According to r2SCAN on HSE06 geometries, a pair made of O-site S and the Cu interstitial in m-hafnia (charge +2, spin 1/2, on the O site with 3 Hf at a mean 2.08 Å, about C1 symmetry, nucleus: Hf with 7 O at 2.04 to 2.20 Å, 3.0 Å from the atom with the most spin) (remark: hardly checked against measurements for such a metal; the isotropic part lacks core polarization) has an isotropic ¹⁷⁷Hf hyperfine coupling a of -3.89 MHz and an axial ¹⁷⁷Hf hyperfine coupling b (A∥ = a + 2b) of 0.34 MHz.